Simulation summary

crystal	space group	case	method	remark	result
Hf-Zn compound Hf3Zn2	#123	-	MVS	-	density of states within about 0.2 eV of the Fermi level 0.479 states/eV per atom
ScZnIn	P63mc	(11-20) surface, 8.9 Å film	optB86b-vdW	-	density of states within about 0.2 eV of the Fermi level 0.797 states/eV per atom
V-Ni-Ga compound VNiGa	#107	(1 1 0) face, 15.1 Å film	r²SCAN+rVV10	-	density of states within about 0.2 eV of the Fermi level 0.800 states/eV per atom
Ir-Pd-Cu-Ga compound IrPdCuGa	#216	(1 1 0) face, 4.2 Å film	HISS	-	density of states within about 0.2 eV of the Fermi level 0.303 states/eV per atom
Ti8Al	I4/mmm	(001) surface, 3.9 Å film	HSE06	-	density of states within about 0.2 eV of the Fermi level 0.804 states/eV per atom
Ba-Mg-Au compound BaMg2Au	-	(001) slab, about 13 Å thick (on the ordered crystal's own axes), with In for the outermost Mg	HSE06	-	density of states within about 0.2 eV of the Fermi level 0.541 states/eV per atom
Yb-Al compound YbAl3	-	(311) slab, about 8 Å thick, with Pb for the outermost Al	HSE06	-	density of states within about 0.2 eV of the Fermi level 0.467 states/eV per atom
vanadium molybdenum telluride (V2MoTe6)	#12	2D form, 2 layers	rVV10	doubtful	density of states within about 0.2 eV of the Fermi level 0.428 states/eV per atom
Y3Cu4Si2	C2/m	(001) surface, 7.7 Å film	LDA	-	density of states within about 0.2 eV of the Fermi level 0.527 states/eV per atom
Ti-Al compound TiAl2	#59	(0 1 0) face, 9.4 Å film	LDA	-	density of states within about 0.2 eV of the Fermi level 0.831 states/eV per atom
Mn-Pt-Al compound MnPt2Al4	#166	-	LDA	-	density of states within about 0.2 eV of the Fermi level 0.707 states/eV per atom; spin polarisation near the Fermi level -73.24 %; largest spin moment on one atom 1.769 μB
nickel tin antimonide (Ni3Sn2Sb)	#63	(1 1 0) face, 17.7 Å film	r²SCAN+rVV10	-	density of states within about 0.2 eV of the Fermi level 0.528 states/eV per atom
V-Co compound V8Co	#139	-	r²SCAN+rVV10	-	density of states within about 0.2 eV of the Fermi level 1.091 states/eV per atom
molybdenum vanadium carbide (MoVC2)	#164	(10-10) face, 9.9 Å film	HSE06	-	density of states within about 0.2 eV of the Fermi level 0.417 states/eV per atom
Sc-Pd-Zn compound Sc5Pd4Zn	#123	-	r²SCAN+rVV10	-	density of states within about 0.2 eV of the Fermi level 0.643 states/eV per atom
yttrium cobalt germanide (YCoGe2)	#63	(0 0 1) face, 6.1 Å film	SOGGA	-	density of states within about 0.2 eV of the Fermi level 0.675 states/eV per atom
LaIrAs2	R-3m	(11-20) surface, 8.1 Å film	PBEsol	doubtful	density of states within about 0.2 eV of the Fermi level 0.504 states/eV per atom
Mg-La-Sc compound Mg3La4Sc	-	(110) slab, about 11 Å thick	SOGGA	-	density of states within about 0.2 eV of the Fermi level 1.348 states/eV per atom
Cr-Al compound Cr2Al3	#213	(0 0 1) face, 12.9 Å film	r²SCAN+rVV10	doubtful	density of states within about 0.2 eV of the Fermi level 0.437 states/eV per atom; spin polarisation near the Fermi level 9.16 %; largest spin moment on one atom 3.975 μB
La-In-Ga compound La3In2Ga2	#12	(0 1 0) face, 6.2 Å film	r2SCAN	-	density of states within about 0.2 eV of the Fermi level 0.830 states/eV per atom
Ag-Zn-Ga compound AgZn2Ga	#160	-	optB86b-vdW	-	density of states within about 0.2 eV of the Fermi level 0.275 states/eV per atom; mean Fermi velocity 10.02 10⁵ m/s
Pd3AsSe (0 0 1)	#12	12.8 Å film	OFR2	-	density of states within about 0.2 eV of the Fermi level 0.618 states/eV per atom
PdPtSb2	P-3m1	-	r²SCAN+SOC	-	density of states within about 0.2 eV of the Fermi level 0.474 states/eV per atom; mean Fermi velocity 6.848 10⁵ m/s
Mg2Pt4Pd2B	I4/mmm	(101) surface, 4.6 Å film	r2SCAN	-	density of states within about 0.2 eV of the Fermi level 0.660 states/eV per atom
uranium vanadium carbide (UVC2)	#62	(1 0 0) face, 5.5 Å film	PBEsol+SOC	-	density of states within about 0.2 eV of the Fermi level 1.359 states/eV per atom; largest orbital moment on one atom, in size 0.771 μB
Ti3Fe2Pd	P4/mmm	(110) surface, 8.1 Å film	HSE06	-	density of states within about 0.2 eV of the Fermi level 0.554 states/eV per atom
La-Ag-Zn compound LaAgZn2	#225	(1 1 0) face, 7.2 Å film	TM	-	density of states within about 0.2 eV of the Fermi level 0.871 states/eV per atom
Rh2CoSe6	C2/m	(110) surface, 14.3 Å film	HSE06	-	density of states within about 0.2 eV of the Fermi level 0.230 states/eV per atom
Y-Ir-Ag compound Y4IrAg3	#123	(1 1 0) face, 12.4 Å film	PBEsol	doubtful	density of states within about 0.2 eV of the Fermi level 0.756 states/eV per atom
Cu-In compound Cu8In	#139	-	TM	-	density of states within about 0.2 eV of the Fermi level 0.321 states/eV per atom
Pd8SbSe2 (1 0 0)	#12	20.9 Å film	PBEsol	-	density of states within about 0.2 eV of the Fermi level 0.481 states/eV per atom
YAgAl	P-62m	(10-10) surface, 6.2 Å film	WC	doubtful	density of states within about 0.2 eV of the Fermi level 0.846 states/eV per atom